{"compound": "Al at the Σ3 (111)[11̄0] symmetric tilt grain boundary of bcc W", "system": "most stable site, one solute atom per 0.70 nm²", "method": "r²SCAN", "nearest W neighbor distance of the Al solute [angstrom]": 2.47, "Bader charge of solute Al [e]": 1.53, "Al solute Voronoi volume [Å^3]": 15.7}